Calculated properties

[rev-vdW-DF2 on r2SCAN+rVV10 geometries] free-standing porous h-BN monolayer (one six-atom ring missing, 6 edge atoms capped with one H each) interacting with a single NO molecule, dissociated and chemisorbed (remark: bonds of the sheet break open; the molecule pulls one of the sheet's atoms from its place; one such state, which may not be the lowest): net spin magnetic moment μ_s = 1 μ_B
[HSE06] V_N near the interface of SiO2 and Si3N4, with SiO2 on top, 5.8 Å into the amorphous Si3N4 from interface 1, at a site bonded to 3 Si (remark: one site in one model): total spin moment in charge state -3 = 0.00 μ_B, minimum Si–Si distance across the vacancy (q = -3) = 2.37 Å
[HSE06] interstitial O near the a-HfO2/a-SiO2 interface, 0.3 Å into the amorphous HfO2 from interface 2, bonded to 2 O at charge +2, bonded to 1 Hf + 1 Si at charge -2 (remark: one site in one model; its depth differs with its charge): total spin moment in charge state -2 = 0.00 μ_B, O–Si bond length, the shortest bond of the O atom, in charge state -2 = 1.605 Å, IAO charge on the oxygen atom (q = -2) = -0.84 e
[HSE06] Ni on Se's site in free-standing monolayer 2H-MoSe2 (remark: the spin is unsure; such sites, shapes and spins missed their lab check): net spin magnetic moment (q = -1) = 3 μ_B
[HSE06] an O vacancy near the interface of amorphous SiO2 on amorphous InGaZnO4 (model 2), 5.7 Å into the amorphous SiO2 from interface 1, at a site bonded to 2 Si (remark: one site in one model): total spin moment in charge state +2 = 0.00 μ_B, minimum Si–Si distance across the vacancy (q = +2) = 4.50 Å
[HSE06] intralayer C interstitial in free-standing monolayer InSe (remark: the same atoms are lower as another defect; such sites, shapes and spins missed their lab check): net spin magnetic moment (q = +2) = 0.0 μ_B, C–Se bond length to the nearest neighbor (q = +2) = 1.99 Å, Bader charge of C for the defect in charge state +2 = -0.95 e, net spin magnetic moment (q = +1) = 1 μ_B, C–Se bond length to the nearest neighbor (q = +1) = 1.92 Å, Bader charge of C for the defect in charge state +1 = -0.96 e
[HSE06] Si dangling bond (backed by three O) with added SH near the interface of SiO2 on the polar faces of 4H-SiC, 4.6 Å into the amorphous SiO2 from interface 1, the Si face, (0001), of 4H-SiC against SiO2 (remark: one site in one model): total spin moment in charge state 0 = 0.00 μ_B
[HSE06] an O vacancy near the interface of amorphous Al2O3 on amorphous InGaZnO4, 5.1 Å into the amorphous InGaZnO4 from interface 1, at a site bonded to 2 Ga + 2 Zn (remark: one site in one model): total spin moment in charge state +1 = 1 μ_B, d_min(Ga-Zn) across the vacancy, q = +1 = 2.63 Å, Hirshfeld spin moment of the Ga atom carrying the most spin, charge state +1 = 0.24 μ_B
[HSE06] near-interface H interstitial in Si3N4/Si(111), 3.3 Å into the amorphous Si3N4 from interface 1, bonded to 1 N at charge +1, bonded to 1 Si at charge -1 (remark: one site in one model): total spin moment in charge state +1 = 0.00 μ_B, H–N bond length, the shortest bond of the H atom, in charge state +1 = 1.028 Å, IAO charge on the hydrogen atom (q = +1) = 0.32 e
[HSE06] Si_Te defect in a free-standing 2H-MoTe2 monolayer (remark: such sites, shapes and spins missed their lab check): net spin magnetic moment (q = -1) = 1 μ_B, Si–Mo bond length to the nearest neighbor (q = -1) = 2.47 Å, Bader charge of Si for the defect in charge state -1 = 0.04 e
[HSE06] an O dangling bond (backed by one Ge) near the interface of GeO2 on Ge(001) (model 2), 4.3 Å into the amorphous GeO2 from interface 2 (remark: one site in one model): total spin moment in charge state 0 = 1 μ_B, O–Ge bond length, the shortest bond of the O atom, in charge state 0 = 1.769 Å, IAO charge on the oxygen atom (q = 0) = -0.49 e, Hirshfeld spin moment of the O atom carrying the most spin, charge state 0 = 0.83 μ_B
[HSE06] interstitial H near the a-Al2O3/a-InGa3Zn2O8 interface, 0.6 Å into the amorphous InGa3Zn2O8 from interface 1, bonded to 1 O at charge +1, bonded to 1 Ga + 1 Zn at charge -1 (remark: one site in one model): total spin moment in charge state +1 = 0.00 μ_B, H–O bond length, the shortest bond of the H atom, in charge state +1 = 0.962 Å, IAO charge on the hydrogen atom (q = +1) = 0.38 e